Formula, Symmetry, Theory, Formation energy [eV per atom], expt.
NaTiO(AsO4), #14, HSE06+D3, -2.24, -
Bi2GaO5, #15, DFT (r2SCAN), -1.39, -
Ba2PbBiO6, #12, DFT (r2SCAN), -1.96, -
MgCuBe4, #216, DFT-PBEsol, -0.02, -
CaV2O4, #88, r²SCAN+U, -2.74, -
K2Ni2O3, #14, r²SCAN+U, -1.16, -
SiTe, Cmc21, r²SCAN+rVV10, -0.02, -
Ti2TaWN4, #187, DFT (r2SCAN), -1.31, -
La6Ni3Pd3P16S, #218, DFT (r2SCAN), -1.09, -
VO(PO4), P4/n, r²SCAN+rVV10, -2.48, "VO(PO4) (phase not stated): formation enthalpy = -1658.5 kJ/mol, or -2.4556 eV/atom (298 K)"
Sc4SbS2, Cmcm, DFT (r2SCAN), -1.58, -
Bi2ZrTiO7, #76, HSEsol, -2.41, -
InSn7As2, #1, r²SCAN+rVV10, 0.02, -
antimony trioxide, #137, DFT (r2SCAN), -1.35, Sb2O3 (phase not stated): formation enthalpy = -715 kJ/mol (298 K)
ZnInAlO4, Cmcm, DFT (r2SCAN), -2.25, -
PdPtS2, #84, hybrid DFT (HSE06), -0.55, -
KAl3GeAs2, Ama2, hybrid DFT (HSE06), -0.38, -
Cd2Te3I2Br2, #164, r²SCAN+D4, -0.55, -
YTaRu4Ge2, P4/mmm, DFT (r2SCAN), -0.48, -
SrPtH4, I4/mcm, r²SCAN+rVV10, -0.51, -
DyMgGa, P-62m, DFT (r2SCAN), -0.57, -
LiAl3O4(OH)2, R3m, DFT (r2SCAN), -2.63, -
CuB3SeS3, Immm, DFT (r2SCAN), -0.33, -
brannerite-type manganese metavanadate, -, DFT (r2SCAN), -2.46, "formation enthalpy = -477.9 kcal/mol, or -2.303 eV/atom (298 K, calorimetry)"